Calculated properties

At the transition-state theory on r²SCAN+rVV10 (no better than guessing on published processes) level, the initial uptake of MoO2Cl2 after the inhibitor acetylacetone (enol) (100 Pa; a layer with a one-molecule gap in each cell wherever it stays) on TiN(111) bearing a full monolayer of O on the next N sites, one third of them capped with H, vs. amorphous HfO2 at 6.7 OH/nm² (P_prec = 10 Pa) (remark: this method missed its lab check on sticking probabilities; first steps on ideal surfaces, not a film's selectivity; one patch of a glass that a learned potential made; the limits are for a further step that takes 1 s or no time; this approach missed its lab check on selectivity; uptake on HfO2 is rough; uptake on oxidised TiN is rough) shows a lower end of the estimated range of log10 of the oxidised TiN versus HfO2 uptake-rate ratio at 250 °C of -1.5, a lower end of the estimated range of log10 of the oxidised TiN versus HfO2 uptake-rate ratio at 400 °C of -2.1, a log10 of the oxidized-TiN/HfO2 uptake rate ratio, upper limit, at 250 °C of 0.0 and a log10 of the oxidized-TiN/HfO2 uptake rate ratio, upper limit, at 400 °C of 0.1.